r²SCAN predicts that a neutral W vacancy in NbWCr2 [P4/mmm] (32-atom cell) has an average outward displacement of the defect's nearest neighbors of 0.015 Å and a greatest distance moved by any host atom of 0.042 Å.